First-principles data

Q: What does r2SCAN+rVV10 with HSE06 band edges give for rhombohedral Ca8AsP3I4 in R-3m?
A: The p type limit above valence band is 0.28 eV and the n type limit below conduction band is -0.46 eV.

Task: estimate the r2SCAN result for the (001) surface of Sc3RhC4 in C2/m (ending in 2 C over 2 Sc, 2 C and Rh).
Answer: work function 2.8 eV

Task: estimate the r2SCAN with HSE06 band edges result for arsenic at the silicon position in H-type La2Si2O7 (site 2i at 0.16 0.81 0.09).
Answer: transition level above valence band (+1/-1) 3.71 eV, transition level below conduction band (+1/-1) 3.13 eV, transition level above valence band (-1/-3) 5.17 eV and transition level below conduction band (-1/-3) 1.67 eV

Q: What does HSE06 give for the (010) surface of monoclinic Cu2CdSnSeS3 in Cm (half a layer of CuS termination above CuS, from the bulk band edges)?
A: The electron affinity is 5.1 eV.

Task: estimate the r2SCAN result for the (101) surface of orthorhombic YIrGa in Pnma (YIr termination above Y).
Answer: work function 3.3 eV

Task: estimate the r2SCAN result for the (100) surface of Zn2SiO4-III in Pnma (Zn2O2 termination above O, from the bulk band edges).
Answer: ionization energy 7.1 eV

Q: What does r2SCAN give for a self-trapped hole in alpha-SrCN2 in Pnma?
A: The trapping energy is 0.43 eV, the level above valence band is 1.26 eV, the distortion energy is 0.83 eV and the hopping barrier is 0.11 eV.

Task: estimate the HSE06 result for scandium at the hafnium position complexed with niobium at the hafnium position in monoclinic HfO2.
Answer: binding energy (positive if they attract) (Fermi level at mid-gap) 0.30 eV, binding energy (positive if they attract) (Fermi level at the conduction band's bottom) -0.17 eV and binding energy (positive if they attract) (between neutral defects) 3.49 eV

Task: estimate the r2SCAN result for a random alloy of MgTa1.286Bi0.714O6 in P42/mnm.
Answer: volume 12 Å³/atom

Task: estimate the HSE06 result for nitrogen at the sulfur position in 2H-MoS2 in P63/mmc.
Answer: transition level above valence band (0/-1) 0.28 eV and transition level below conduction band (0/-1) 1.16 eV

Task: estimate the HSE06 result for Cd on Ga's site next to Li on Ga's site in wurtzite GaN in P63mc (remark: the host may rearrange around Cd_Ga–Li_Ga(0)).
Answer: net spin moment (charge 0) 1 μB

Task: estimate the r2SCAN result for the (001) surface of ZnSnAsP in I212121 (ending in half a plane of As over Sn).
Answer: outer atoms move out from slab middle (As) 0.06 Å

Q: What does r2SCAN give for germanium at the silicon position complexed with fluorine at the carbon position in 4H-SiC?
A: The transition level above valence band (+3/+1) is 0.51 eV, the transition level above valence band (+1/0) is 2.41 eV and the transition level above valence band (0/-1) is 2.55 eV.

Q: What does r2SCAN+rVV10 give for a self-trapped hole in RbPaS3 in Pm-3m (remark: no self-trapped carrier was found)?
A: The trapping energy is 0.00 eV.

Q: What does DD-RSH-CAM give for the hydrogen interstitial in monoclinic Sr3ScP3 in P21/c?
A: The transition level above valence band (+1/-1) is 1.55 eV and the transition level below conduction band (+1/-1) is 1.13 eV.

Q: What does r2SCAN with HSE06 band edges give for As vacancy in InAl3As4 in P-43m?
A: The zero phonon line (hole capture at charge 0) is 1.19 eV, the relaxation energy (hole capture at charge 0) is 0.38 eV, the mean phonon energy (hole capture at charge 0) is 21 meV, the lower bound on the Huang Rhys factor (hole capture at charge 0) is 17.7, the classical barrier to nonradiative capture (hole capture at charge 0) is 0.43 eV and the emission peak if radiative (hole capture at charge 0) is 0.81 eV.